Computed values

Crystal; Symmetry; System; experimental value; Functional; Remark; Result
Ag2NiO2; R-3m; -; -; DFT-r2SCAN; doubtful; degree of spin polarisation around EF 81.14 %
B2 CoFe; No. 221; -; ordered moment = 2.9 μB (for Fe, ordered alloy, neutron diffraction and magnetometer); DFT-PBEsol; -; "degree of spin polarisation around EF -66.18 %; maximum site-projected spin moment 2.692 Bohr magnetons"
Sr2CoO2Br2; I4/mmm; P substituting for O, 1 in 10; -; r2SCAN+D3(BJ); -; "degree of spin polarisation around EF -43.06 %; net spin magnetic moment per cell 14 Bohr magnetons; maximum site-projected spin moment 2.495 Bohr magnetons"
NpTe (110) surface; No. 225; film thickness 6.5 Å; -; DFT-PBEsol; doubtful; degree of spin polarisation around EF 88.26 %